First-principles data

According to HSE06, Ag$_2$PdAuI$_6$ (#2) has a calculated band gap of 0.51 eV.
According to r2SCAN+rVV10, ordered InSb$_{0.75}$As$_{0.25}$ (#215) has a CIELAB lightness of 69, a CIELAB red-green coordinate a* of 1, a color parameter b* of 1 and a C* of 1.
At the r²SCAN level, AgCu$_2$GeF$_8$ (#2) shows a net spin moment of 0.08 μB per atom.
According to r²SCAN, MnPdPtCu (F-43m) has a net spin moment of 0.00 μB per atom.
At the r2SCAN+U level, BaFeRuO$_6$ (#149) shows a G of 26.7 GPa, a Young modulus of 71.9 GPa, a Poisson ratio (ν) of 0.35, a mass per unit volume of 4.93 g/cm³, a bulk modulus −V(∂P/∂V) of 68.5 GPa and a universal anisotropy index A^U of 3.2.
According to r²SCAN, Ti4ZnAlC2 (P-6m2) has a mean ε2 over 800–2500 nm (interband only, no Drude term) of 26.
According to r²SCAN, Sr$_2$Pt$_4$ZnAs$_3$ (#115) has a n(Pt 5d) per atom summed over filled states of 9.0, an E$_F$-referenced center of mass of the occupied Pt 5d partial DOS of -3.60 eV, a n(Zn 3d) per atom summed over filled states of 10, an E$_F$-referenced center of mass of the occupied Zn 3d partial DOS of -7.68 eV, a n(As 4s) per atom summed over filled states of 1.7 and an E$_F$-referenced center of mass of the occupied As 4s partial DOS of -11.93 eV.
According to r2SCAN+rVV10, NpKCsCl6 (P-31c) has a N$_V$ (300 K) of 1.3e+21 cm⁻³, an energy separation to the next valence band of the same spin of 0.00 eV and an energy offset to the valence-band maximum of the other spin channel of 0.98 eV.
At the r²SCAN level, Fe$_2$NiGaN (#123) (remark: metallic, and in good metals electrons carry most of the heat) shows a B/G of 1.92, a speed of sound (longitudinal) of 6.24 km s⁻¹, a transverse sound velocity of 3.46 km s⁻¹, a mean sound velocity v$_m$ of 3.85 km s⁻¹, a Debye temperature (Θ$_D$) of 518 K and a minimum lattice contribution to the thermal conductivity of 1.5 W/m-K.
At the r²SCAN level, Hf$_5$Ru$_6$In (#71) shows a n(Hf 5d) per atom summed over filled states of 2.8, an E$_F$-referenced center of mass of the occupied Hf 5d partial DOS of -2.66 eV, a n(Ru 4d) per atom summed over filled states of 7.4, an E$_F$-referenced center of mass of the occupied Ru 4d partial DOS of -2.31 eV, a n(In 5s) per atom summed over filled states of 1.0 and an E$_F$-referenced center of mass of the occupied In 5s partial DOS of -6.61 eV.
At the r2SCAN+rVV10 level, La2NiBi (Pnma) shows a largest local spin moment inside an integration sphere of 0.07 Bohr magnetons and an energy by which the best altermagnetic configuration is favored over the best non-altermagnetic one of -6.4 meV per magnetic atom.
At the r2SCAN+rVV10 level, Li$_3$Y$_2$PuTe$_6$ (#12) shows a conduction-band effective mass of 12.00 m_0.
According to r²SCAN, SnB$_2$S$_4$ (#14) has a B–S nearest-neighbor distance of 1.91 Å and a Sn–S nearest-neighbor distance of 2.70 Å.
At the r²SCAN level, ScNiPdAu (#119) shows a Sc-site V$_{zz}$ of -0.62 ×10²¹ V/m², an asymmetry parameter η of the Sc EFG tensor of 0.00, a Sc quadrupolar coupling constant C$_Q$ (absolute value) of 3.29 MHz, a highest Sc NQR frequency of 0.705 MHz, a Ni-site V$_{zz}$ of 4.24 ×10²¹ V/m² and an asymmetry parameter η of the Ni EFG tensor of 0.00.
At the r²SCAN level, BaSrCu2P2 (P-3m1) shows a n(Ba 5p) per atom summed over filled states of 6.0, an E$_F$-referenced center of mass of the occupied Ba 5p partial DOS of -13.88 eV, a n(Cu 3d) per atom summed over filled states of 9.8, an E$_F$-referenced center of mass of the occupied Cu 3d partial DOS of -3.21 eV, a n(P 3p) per atom summed over filled states of 4.7 and an E$_F$-referenced center of mass of the occupied P 3p partial DOS of -2.95 eV.
At the HSE06 level, Fr$_2$Cu$_2$F$_7$ (#12) shows a calculated band gap of 0.99 eV.
According to r²SCAN, B33 ZrNi (Cmcm) has a mean ε2 over 800–2500 nm (interband only, no Drude term) of 43.
According to r²SCAN, LaPd$_2$Zn$_2$ (#12) has a La 5d PDOS at E$_F$ (states/eV/La atom) of 1.10, a La 4f PDOS at E$_F$ (states/eV/La atom) of 0.11, a Pd 4d PDOS at E$_F$ (states/eV/Pd atom) of 0.17 and a Zn 3d PDOS at E$_F$ (states/eV/Zn atom) of 0.009.
At the r²SCAN level, CaSc$_2$AlO (#123) shows a spectral width of the hyperbolic regime of 0.00 eV and a mean ε2 over 800–2500 nm (interband only, no Drude term) of 12.
At the r2SCAN+rVV10 level, K3Sm2ErS6 (C2/m) shows an Er–S nearest-neighbor distance of 2.74 Å, a Sm–S nearest-neighbor distance of 2.81 Å and a K–S nearest-neighbor distance of 3.16 Å.
At the r²SCAN level, Zr$_3$CAs (#63) shows a Zr–C nearest-neighbor distance of 2.30 Å and a Zr–As nearest-neighbor distance of 2.74 Å.
According to r2SCAN+rVV10, BaPtBi (#12) has an imaginary dielectric function ε$_2$ (interband only) at 3 eV of 7.5 and an imaginary dielectric function ε$_2$ (interband only) at 5 eV of 7.2.
According to r²SCAN, NaLaCo$_4$P$_4$ (#123) has a spontaneous magnetization of 0.19 T and a Fermi-level spin polarization of 14 %.
According to r2SCAN+rVV10, K4Ce3HfS8 (R-3m) has a magnetic moment at the Hf site of 0.04 Bohr magnetons.
At the r²SCAN level, BaB$_2$O$_4$ (#60) shows an average Bader charge of Ba of 1.67 e, an average Bader charge of B of 2.42 e and an average Bader charge of O of -1.63 e.
According to r²SCAN, ZrTi$_2$Ir$_3$ (#123) has a DOS at E$_F$ with SOC of 0.57 per eV per atom and a cohesion energy calculated with SO coupling of 6.62 eV per atom.
According to r²SCAN, Hf$_4$C$_2$SbAs (#187) has an E$_F$-referenced center of mass of the occupied Sb 5p partial DOS of -3.66 eV, a n(As 4s) per atom summed over filled states of 1.5, an E$_F$-referenced center of mass of the occupied As 4s partial DOS of -11.23 eV, a n(As 4p) per atom summed over filled states of 3.8 and an E$_F$-referenced center of mass of the occupied As 4p partial DOS of -3.16 eV.
At the r2SCAN+U level, PuO$_2$Cl$_2$ (#62) shows a mean atomic volume of 21.7 Å^3/atom.
At the r²SCAN level, CaNb$_2$O$_4$ (#57) shows a conduction-band effective mass of 1.20 m_0.
According to r2SCAN+U, Rb$_3$Sr$_2$PuO$_6$ (#12) has a VBM offset between the two spin channels of 0.79 eV and a width of the fully spin-polarized energy window above the CBM of 0.41 eV.
At the r²SCAN level, Ag$_4$Te$_2$Se (#12) shows a ρλ along the worst axis of 175 ×10⁻¹⁶ Ω m².
At the r²SCAN level, V2Ir9Cu (P4/mmm) shows a V-site V$_{zz}$ of 0.41 ×10²¹ V/m², an asymmetry parameter η of the V EFG tensor of 0.00, a V quadrupolar coupling constant C$_Q$ (absolute value) of 0.518 MHz, a highest V NQR frequency of 0.111 MHz, a Cu-site V$_{zz}$ of 0.73 ×10²¹ V/m² and an asymmetry parameter η of the Cu EFG tensor of 0.00.